ZnV4S8 [F-43m] was studied in r2SCAN, where its theoretical least direct gap equals 0.69 eV.
Within r2SCAN, Mg2Co5InB2 [P4/mbm] is found to have an electrons per atom (filled shells, Co 3d) of 8.0, a band centre from the Fermi level (filled shells, Co 3d) of -1.62 eV, an electrons per atom (filled shells, In 5s) of 1.2, a band centre from the Fermi level (filled shells, In 5s) of -6.52 eV, an electrons per atom (filled shells, In 5p) of 2.7 and a band centre from the Fermi level (filled shells, In 5p) of -3.45 eV.
V6FeIr [Pm-3] was studied in r2SCAN, where its energy of formation equals -0.32 eV per atom.
Within r2SCAN, Sr2AgAl3Ge4 [P-4m2] is found to have a volume of 21.6 Å³ per atom.
Within HSE06, C20H12N2O4Pb [P-1] is found to have a theoretical least direct gap of 3.41 eV, a theoretical band gap with spin-orbit coupling of 3.39 eV and a theoretical least direct gap with spin-orbit coupling of 3.39 eV.
La3TlC [Pm-3m] was studied in r2SCAN, where its states at Fermi level with spin-orbit coupling equals 0.55 per eV per atom.
Within r2SCAN, LaGeSbO6 [P312] is found to have a gap slope with pressure of 44.1 meV/GPa, a theoretical gap slope with log volume of -6.58 eV, a theoretical least direct gap slope with log volume of -6.39 eV and a hydrostatic bulk modulus of 149 GPa.
C6H16Cu2F4N2O6P2 [P2_1/c] was studied in r²SCAN+rVV10, where its net moment equals 0.03 μB per atom.